DFT results

Formula, Symmetry, Case, Theory, Remark, Result
nickel monosilicide (NiSi), Pmmn, "(010) surface plane, t_film = 11.4 Å", PBEsol, -, mean NN distance 2.310 Å; film thickness t from the outermost nuclear positions 9.788 Å; minimum nearest-neighbour distance 2.258 Å
InGaO3 (0001), R-3, t_film = 19.1 Å, PBE, -, mean NN distance 2.012 Å; film thickness t from the outermost nuclear positions 17.00 Å; minimum nearest-neighbour distance 1.942 Å
MnCuCdAl, P4mm, "(110) surface, 4.0 Å film", PBEsol, -, mean NN distance 2.586 Å; film thickness t from the outermost nuclear positions 2.278 Å; minimum nearest-neighbour distance 2.486 Å
Ga2CO, R3m, "(11-20) surface, 6.6 Å film", PBEsol, -, mean NN distance 1.912 Å; film thickness t from the outermost nuclear positions 5.417 Å; minimum nearest-neighbour distance 1.872 Å
MgCdZn2Te4 (010), Cm, t_film = 9.0 Å, PBE, -, mean NN distance 2.679 Å; film thickness t from the outermost nuclear positions 7.330 Å; minimum nearest-neighbour distance 2.615 Å
NbP, I41md, "(110) surface, 5.9 Å film", PBEsol, -, mean NN distance 2.451 Å; film thickness t from the outermost nuclear positions 4.766 Å; minimum nearest-neighbour distance 2.362 Å
Mo2Ga5 (100), P4/mbm, t_film = 9.1 Å, PBE, -, mean NN distance 2.623 Å; film thickness t from the outermost nuclear positions 8.521 Å; minimum nearest-neighbour distance 2.548 Å
HgZnTe2 (11-20), R3m, t_film = 4.4 Å, PBEsol, -, mean NN distance 2.615 Å; film thickness t from the outermost nuclear positions 2.925 Å; minimum nearest-neighbour distance 2.559 Å
Ni6AuCu2Sn3, P-3m1, "(10-10) surface, 7.3 Å film", PBEsol, -, mean NN distance 2.480 Å; film thickness t from the outermost nuclear positions 5.799 Å; minimum nearest-neighbour distance 2.390 Å
InGaBAs3, P3m1, "(11-20) surface, 3.9 Å film", PBEsol, -, mean NN distance 2.242 Å; film thickness t from the outermost nuclear positions 2.990 Å; minimum nearest-neighbour distance 1.982 Å
scandium(III) sulfide (Sc2S3), C2/m, "(010) surface plane, t_film = 21.9 Å", PBEsol, -, mean NN distance 2.511 Å; film thickness t from the outermost nuclear positions 20.06 Å; minimum nearest-neighbour distance 2.426 Å
MoPt2 (001), Immm, t_film = 16.7 Å, PBE, -, mean NN distance 2.728 Å; film thickness t from the outermost nuclear positions 15.14 Å; minimum nearest-neighbour distance 2.701 Å
TiNi2Al3 (10-10), P-3m1, t_film = 4.8 Å, PBE, -, mean NN distance 2.435 Å; film thickness t from the outermost nuclear positions 3.711 Å; minimum nearest-neighbour distance 2.358 Å
RuIr, R-3m, "(11-20) surface, 4.0 Å film", r2SCAN, -, mean NN distance 2.520 Å; film thickness t from the outermost nuclear positions 2.476 Å; minimum nearest-neighbour distance 2.445 Å
Ga2AlAs3 (010), Imm2, t_film = 12.1 Å, r2SCAN, -, mean NN distance 2.435 Å; film thickness t from the outermost nuclear positions 10.48 Å; minimum nearest-neighbour distance 2.420 Å
TiTa2N3, I4/mmm, "(001) surface, 6.5 Å film", PBEsol, -, mean NN distance 2.087 Å; film thickness t from the outermost nuclear positions 4.540 Å; minimum nearest-neighbour distance 1.996 Å
YSc4N5 (110), I4/mmm, t_film = 9.1 Å, PBEsol, -, mean NN distance 2.185 Å; film thickness t from the outermost nuclear positions 7.176 Å; minimum nearest-neighbour distance 2.148 Å
ZrPtSi (110), F-43m, t_film = 6.4 Å, PBEsol, -, mean NN distance 2.526 Å; film thickness t from the outermost nuclear positions 4.429 Å; minimum nearest-neighbour distance 2.446 Å
HfTiSi4 (010), Amm2, t_film = 3.6 Å, PBE, -, mean NN distance 2.435 Å; film thickness t from the outermost nuclear positions 4.667 Å; minimum nearest-neighbour distance 2.345 Å
HZO (HfZrO4), P21, "(001) surface plane, t_film = 15.9 Å", PBE, "doubtful: the cells may differ in a second way, such as a distortion that only some of them made, so their differences needn't come from the stated change", mean NN distance 2.030 Å; film thickness t from the outermost nuclear positions 15.67 Å
CdZnTe2, -, "(110) film, about 9 Å thick, with S for the outermost Te", PBEsol, -, mean NN distance 2.450 Å; vertical distance between the top and bottom atoms 6.316 Å; minimum distance d_min from a substitution site to any atom in the rest of the slab 2.291 Å
monoclinic dicopper tin trisulfide (010), -, t_film = 11.4 Å, PBEsol, -, mean NN distance 2.269 Å; film thickness t from the outermost nuclear positions 9.570 Å; minimum nearest-neighbour distance 2.191 Å
BaSnS2, -, "film with its surfaces parallel to the (010) planes, ca. 12 Å thick, outermost barium exchanged for strontium", PBEsol, -, mean NN distance 2.668 Å; vertical distance between the top and bottom atoms 8.995 Å; minimum distance d_min from a substitution site to any atom in the rest of the slab 2.847 Å
HfOs2 Laves phase (10-10), -, t_film = 4.5 Å, PBE, -, mean NN distance 2.636 Å; film thickness t from the outermost nuclear positions 3.088 Å; minimum nearest-neighbour distance 2.432 Å
Ge2STe (010), Cm, t_film = 17.9 Å, PBEsol, -, mean NN distance 2.542 Å; film thickness t from the outermost nuclear positions 16.20 Å; minimum nearest-neighbour distance 2.365 Å
aluminum bromide (AlBr3), C2/m, "isolated sheet, 1-layer", PBE+D3(BJ), -, mean NN distance 2.512 Å; vertical distance between the top and bottom atoms 2.896 Å; a 6.351 Å
W4Mo (010), Fmmm, t_film = 4.5 Å, PBE, -, mean NN distance 2.598 Å; film thickness t from the outermost nuclear positions 2.117 Å; minimum nearest-neighbour distance 2.534 Å
WMoSeTe3, C2/m, "sheet, 2 layers", rev-vdW-DF2, -, mean NN distance 2.639 Å; vertical distance between the top and bottom atoms 10.59 Å; avg. interlayer spacing 6.907 Å
LuN, Fm-3m, "(001) surface, 9.4 Å film", PBEsol, -, mean NN distance 2.268 Å; film thickness t from the outermost nuclear positions 6.931 Å; minimum nearest-neighbour distance 2.266 Å
hafnium titanate (HfTiO4), Pc, "(010) surface plane, t_film = 10.5 Å", PBEsol, -, mean NN distance 1.895 Å; film thickness t from the outermost nuclear positions 9.554 Å; minimum nearest-neighbour distance 1.824 Å
MgZnO2, R-3m, "(11-20) surface, 7.6 Å film", PBE, -, mean NN distance 2.057 Å; film thickness t from the outermost nuclear positions 5.992 Å; minimum nearest-neighbour distance 2.001 Å
cupric oxide (CuO), P42/mmc, "(101) surface plane, t_film = 5.1 Å", PBE, -, mean NN distance 1.859 Å; film thickness t from the outermost nuclear positions 3.595 Å; minimum nearest-neighbour distance 1.834 Å